Simulation summary

LDA predicts that CaAl2C2 (P-3m1, #164) has a theoretical band gap of 0.77 eV. HISS gives CoCu8 (I4/mmm, #139) a magnetic moment of 0.21 μB/atom. vdW-DF-cx gives Zr2Nb (I4/mmm, #139) (same cell size and shape as Ta2Nb) a density of states within about 0.2 eV of the Fermi level of 1.474 states/eV per atom and a mean Fermi velocity of 4.126 10⁵ m/s. PBEsol predicts that CuAl3As2Se2 (P-4m2, #115) has an elastic constant C13 of 57.32 GPa, an elastic constant C33 of 100.6 GPa, an elastic constant C44 of 43.03 GPa, a Poisson's ratio (Hill average) of 0.300, a longitudinal speed of sound in a polycrystal of 5.249 km/s and a transverse speed of sound in a polycrystal of 2.804 km/s. r2SCAN gives CsTlO2 (R-3m, #166) (remark: without LO-TO splitting) a highest zone-center phonon of 412 cm-1. r2SCAN predicts that Hf2SnN (R3m) has a resistivity times mean free path, ρλ (in the basal plane) of 10.13 10⁻¹⁶ Ω m² and a resistivity times mean free path, ρλ (along c) of 31.98 10⁻¹⁶ Ω m². PBEsol predicts that YPt2Zn (I4/mmm) has a volume of 17.0 Å³/atom. PBEsol predicts that TiW2Ga (P4/mmm) (remark: without LO-TO splitting) has a highest zone-center phonon of 316 cm-1. r2SCAN gives PtAl4 (R-3m, #166) a density of states within about 0.2 eV of the Fermi level of 0.364 states/eV per atom, a Drude plasma energy (mean over directions) of 7.978 eV, a Drude plasma energy (in the basal plane) of 7.746 eV, a Drude plasma energy (along c) of 8.421 eV, a resistivity times mean free path, ρλ (mean over directions) of 8.609 10⁻¹⁶ Ω m² and a resistivity times mean free path, ρλ (in the basal plane) of 9.302 10⁻¹⁶ Ω m². LDA gives MnRu2Sn (Fm-3m) (remark: not the ground state) a magnetic moment of 0.76 μB/atom. rMS-RPBEl gives Pd2Zn3 (P-3m1, #164) a volume of 15.9 Å³/atom. HSE06 gives Gd3GaO (Pm-3m, #221) (-2.4% uniaxial strain parallel to [001]) (remark: not the ground state) a magnetic moment of 4.51 μB/atom. Stillinger-Weber (force field) gives CdHgSTe (Cm) (+2.4% shear strain between [010] and [001]) a lowest optical phonon at the zone centre (negative if imaginary) of 49.17 cm⁻¹. PBEsol predicts that Co3NiTe4O4 (I4mm, #107) (remark: doubtful: the cell and its end members may not have kept one structure) has an energy of mixing from NiTeO and CoTeO in the P4/nmm structure of -70.25 meV/atom. r2SCAN gives ordered In0.5Ga2.5N2As (P1, #1) a volume of 15.2 Å³/atom. rVV10 gives TaWS3Te (P3m1, #156) a density of states within about 0.2 eV of the Fermi level of 0.476 states/eV per atom.